DFT results

| Crystal | System | Theory | Remark | Result |
|---|---|---|---|---|
| wurtzite aluminum nitride | Si_{Al}–Sc_{Al} center, lowest-energy configuration for each charge state | HSE06 | not checked against measurements | change in formation energy at a hydrostatic volume change of -1.5% (charge +1, Fermi level at the valence band top) 70 meV; change in formation energy at a hydrostatic volume change of +1.5% (charge +1, Fermi level at the valence band top) -67 meV; change in formation energy at -2% biaxial strain in the (001) plane (charge +1, Fermi level at the valence band top) 50 meV; change in formation energy at +2% biaxial strain in the (001) plane (charge +1, Fermi level at the valence band top) -54 meV; change in formation energy at -1% strain under uniaxial stress along [100] in the most favourable orientation (charge +1, Fermi level at the valence band top) -5 meV; change in formation energy at +1% strain under uniaxial stress along [100] in the most favourable orientation (charge +1, Fermi level at the valence band top) -24 meV |
| amorphous In-Ga-Zn-O (In:Ga:Zn = 5:1:6) | O atom (bonded to 3 In and 2 Zn; to 3 In and 1 Zn without the defect; 2.42 Å from the defect) at an O vacancy with one H 2.7 Å away (charge -1; as H on metal; the missing O was bonded to 1 In and 3 Zn; the metals nearest to the vacant site are Zn at 1.6 Å, Zn at 1.8 Å, In at 2.0 Å, Zn at 2.2 Å and Zn at 3.1 Å) | HSE06 on r2SCAN geometries | such values missed their lab check; a learned potential made the glass; it may ionize in a larger cell; metals trap two of the electrons, and in HSE06 such forms are almost never as stable as charge +1 | quadrupole coupling C_Q of ¹⁷O -1.69 MHz |
| Bi_6 cluster on uncovered β-Mo2N(001) | best structure from the search, no reaction with the substrate | r2SCAN+rVV10 | this method missed its lab check; a larger cell may hold a lower, longer shape; the slab's magnetism may be an artefact | binding energy per atom against isolated adatoms (positive if bound) -0.40 eV; energy to detach one atom as an isolated adatom -0.33 eV; binding energy per atom against free atoms (positive if bound) 3.78 eV; energy to split into adsorbed clusters of 4 and 2 atoms 0.74 eV; energy to split into adsorbed clusters of 3 and 3 atoms 0.46 eV |
| adsorbate-free Mo(110) | C atom (bonded to 3 H and C; one of 3 alike) of intact adsorbed (2,4-dimethylpentadienyl)(ethylcyclopentadienyl)ruthenium, θ = 0.89 nm⁻² | r2SCAN+rVV10 | partly dissociated, with a bond stretched by over 18% | height above the adsorbate-free surface's top heavy atom 4.7 Å |